First-principles data

formula  system  theory  remark  electron SBH at the interface on the tail side of the polarization vector [eV]  electron SBH at the interface on the head side of the polarization vector [eV]  hole barrier Φh at the interface with negative bound polarization charge [eV]  hole barrier Φh at the interface with positive bound polarization charge [eV]
ferroelectric orthorhombic (Pca2_1) Hf₀.₅Zr₀.₅O₂(111) sandwiched between short-circuited Pt(111) electrodes  6 cation planes thick, ordered alloy, fcc Pt strained to fit the film, abrupt single-domain model, polarization counted from cubic fluorite, with 1/2 H added for each outermost cation at its top interface, polarized toward the top interface  PBEsol with a finer k-mesh on r²SCAN+rVV10 geometries  the same calculation in HSE06 missed its lab check; an electrode reconstructed  2.10  1.91  1.92  2.11